Computed values

compound & system & method & remark & log10 of the forward rate constant in s⁻¹ (200 °C) & log10 of the forward rate constant in s⁻¹ (300 °C) & log10 of the forward rate constant in s⁻¹ (400 °C) & log10 of the backward rate constant in s⁻¹ (300 °C, per site at unit coverages) \\
\hline
the reaction cyclo[C(O)CCHCHCHCH]* → cyclo[C(O)CCCHCHCH]* + H* on Ir(100) & - & harmonic transition-state theory on RPBE//rev-vdW-DF2 & - & 9.6 & 10.3 & 10.8 & 7.3 \\
reaction Rh(cyclo[CCH2CH2CHCHCH2CH2CH])(acac)* → Rh(acac)* + cyclo[CCH2CH2CHCHCH2CH2CH]* on Rh(100) & acac: acetylacetonate & harmonic transition-state theory on RPBE//rev-vdW-DF2 & a much lower path may exist; DFT didn't follow the whole path & -2.4 & 0.4 & 2.5 & 3.1 \\